Simulation summary

With RPBE//rev-vdW-DF2, we obtain for the H-transfer step from adsorbed SiHCH3 to the W(110) surface, SiHCH3* → SiCH3* + H* an activation barrier from the adsorbed reactant of 0.03 eV. With optB88-vdW//rev-vdW-DF2, we obtain for the reaction Ta(CH3NCH2)(N(CH3)2)* → Ta(N(CH3)2)* + CH3NCH2* on Si-terminated TaSi2(10-12) (remark: the same calculation in rev-vdW-DF2 missed its lab check; the saddle has no imaginary mode on a rigid slab; the barrier may be too low, as DFT didn't follow the whole path) an activation barrier from the adsorbed reactant of 1.22 eV. Calculations on the surface reaction CH₃CH₂O_ads → CH₃CHO_ads + H_ads on single-crystal Rh(111) with optB88-vdW//rev-vdW-DF2 (remark: the same calculation in rev-vdW-DF2 missed its lab check) yield an activation barrier from the adsorbed reactant of 0.66 eV. Calculations on the reaction Al(C2H5)(EtCp)* → Al(EtCp)* + C2H5* on Al/Ni-terminated NiAl(110) with optB88-vdW//rev-vdW-DF2 (remark: the same calculation in rev-vdW-DF2 missed its lab check) yield an activation barrier from the adsorbed reactant of 0.27 eV. Calculations on the reaction Al(CH3)2ClF* → Al(CH3)ClF* + CH3* on Al/Rh-terminated RhAl(110) with optB88-vdW//rev-vdW-DF2 (remark: the same calculation in rev-vdW-DF2 missed its lab check; an earlier saddle may be higher) yield an activation barrier from the adsorbed reactant of 0.32 eV. Calculations on SiHF₃_ads → SiHF₂_ads + F_ads on silicon-terminated Mo₃Si(110) with rev-vdW-DF2 (remark: this method missed its lab check) yield an activation barrier from the adsorbed reactant of 0.72 eV and an energy of the transition state relative to the gas-phase reactant of -0.06 eV. Calculations on the decomposition of SiCl₂OCH(CH₃)₂* into CH₃CH(CH₃)O* + SiCl₂* on the Si-terminated (021) facet of TiSi₂ in the C49 structure (cell axes a < c < b) with r2SCAN+rVV10//rev-vdW-DF2 (remark: the same calculation in rev-vdW-DF2 missed its lab check) yield an activation barrier from the adsorbed reactant of 0.69 eV. With optB88-vdW//rev-vdW-DF2, we obtain for the reaction Ru(PhEt)* → Ru(cyclo[C(CHCH3)CHCHCHCHCH])* + H* on Ru(10-11) (PhEt: ethylbenzene) (remark: the same calculation in rev-vdW-DF2 missed its lab check) an activation barrier from the adsorbed reactant of 0.64 eV. With optB88-vdW//rev-vdW-DF2, we obtain for H elimination from cyclo[C(CH₂CH₃)(SiH₃)CHCHCHCH]* to give cyclo[C(CH₂CH₃)(SiH₂)CHCHCHCH]* + H* on the Si-terminated (011) face of IrSi (b < a < c) (remark: the same calculation in rev-vdW-DF2 missed its lab check; a much lower path may exist; it probably has a faster way to split; only an estimate, as no saddle converged) an activation barrier from the adsorbed reactant of 1.52 eV and an energy of the transition state relative to the gas-phase reactant of -0.15 eV. With optB88-vdW//rev-vdW-DF2, we obtain for the reaction TaI* → Ta* + I* on Al-terminated Al3Ta(110) (remark: the same calculation in rev-vdW-DF2 missed its lab check) an activation barrier from the adsorbed reactant of 0.82 eV. With optB88-vdW//rev-vdW-DF2, we obtain for CH₃N_ads → CH₂N_ads + H_ads on aluminum-terminated RuAl(100) (remark: the same calculation in rev-vdW-DF2 missed its lab check) an activation barrier from the adsorbed reactant of 0.51 eV. With rev-vdW-DF2, we obtain for the reaction BBB* → B2* + B* on Ru/Si-terminated CsCl-type RuSi(110) (remark: this method missed its lab check; the surface itself rearranges; the saddle has no imaginary mode on a rigid slab) an activation barrier from the adsorbed reactant of 1.24 eV. With RPBE//rev-vdW-DF2, we obtain for the splitting of surface-bound OH into adsorbed hydrogen and oxygen atoms on Ir(211) an activation barrier from the adsorbed reactant of 1.06 eV. With r2SCAN+rVV10//rev-vdW-DF2, we obtain for Ir(CO)₃* dissociation into Ir(CO)₂* and CO* on the Al/Ir-terminated IrAl(110) surface (remark: the same calculation in rev-vdW-DF2 missed its lab check) an activation barrier from the adsorbed reactant of 0.09 eV. Calculations on the dissociation of adsorbed CH₃NHCH into adsorbed CH₃NHC and H on the Al/Co-terminated CoAl(110) surface with rev-vdW-DF2 (remark: this method missed its lab check; the saddle is mainly another motion than the bond's breaking) yield an activation barrier from the adsorbed reactant of 0.31 eV. Calculations on CH₂CHC_ads → CH₂CC_ads + H_ads on aluminum-terminated Al₃Ti(110) with r2SCAN+rVV10//rev-vdW-DF2 (remark: the same calculation in rev-vdW-DF2 missed its lab check) yield an activation barrier from the adsorbed reactant of 1.19 eV. Calculations on the elementary step Mo((CH₃)₃CN)_ad → Mo_ad + (CH₃)₃CN_ad on silicon-terminated Mo₅Si₃(110) with RPBE//rev-vdW-DF2 (remark: the saddle has no imaginary mode on a rigid slab) yield an activation barrier from the adsorbed reactant of 1.57 eV. With rev-vdW-DF2, we obtain for the surface reaction SiF(CH₃)₃_ads → Si(CH₃)₃_ads + F_ads on single-crystal Mo(110) (remark: this method missed its lab check) an activation barrier from the adsorbed reactant of 0.63 eV and an energy of the transition state relative to the gas-phase reactant of 0.09 eV. With RPBE//rev-vdW-DF2, we obtain for the reaction AlH2(hfac)* → AlH(hfac)* + H* on Al-terminated θ-CuAl2(001) (hfac: hexafluoroacetylacetonate) an activation barrier from the adsorbed reactant of 0.57 eV and an energy of the transition state relative to the gas-phase reactant of -0.52 eV. With optB88-vdW//rev-vdW-DF2, we obtain for hydrogen transfer to the surface (SiH₃Cl* → SiH₂Cl* + H*) on tetragonal MoSi₂(112) with Si termination and an initial Si adatom density of 16.9 nm⁻² (1.24 nm² cell) (remark: the same calculation in rev-vdW-DF2 missed its lab check on clean surfaces' barriers; the surface itself rearranges; the layer rearranges into a lower form than its reference; the layer has a lower arrangement that the search missed; counts from the reactant's rearranged layer) an activation barrier from the adsorbed reactant of 0.35 eV and a reverse activation barrier from the separately adsorbed products of 1.66 eV. With rev-vdW-DF2, we obtain for splitting of chemisorbed WOF₄ into adsorbed WOF₃ and a fluorine adatom on Si-terminated WSi₂(112) with the tetragonal structure (remark: this method missed its lab check; the saddle is mainly another motion than the bond's breaking) an activation barrier from the adsorbed reactant of 0.03 eV and an energy of the transition state relative to the gas-phase reactant of -0.53 eV. Calculations on the reaction MoO(NH3)Cl2* → MoO(NH3)Cl* + Cl* on Mo/N-terminated β-Mo2N(001) with optB88-vdW//rev-vdW-DF2 (remark: the same calculation in rev-vdW-DF2 missed its lab check) yield an activation barrier from the adsorbed reactant of 0.01 eV. Calculations on CHC_ad → C2_ad + H_ad on δ-Ni₂Si (100) (Ni-terminated, axes b < a < c) with r2SCAN+rVV10//rev-vdW-DF2 (remark: the same calculation in rev-vdW-DF2 missed its lab check) yield an activation barrier from the adsorbed reactant of 0.81 eV. With RPBE//rev-vdW-DF2, we obtain for the formation of Ni(PF₃)₃* and PF₃* from Ni(PF₃)₄* on the Ni/Si-terminated (111) facet of NiSi already carrying 13.0 Si adatoms per nm² (1.54 nm² cell) (remark: the surface itself rearranges; the search may have missed a lower arrangement of the layer; the reactant is unbound in this method, so this means little) an activation barrier from the adsorbed reactant of 1.12 eV.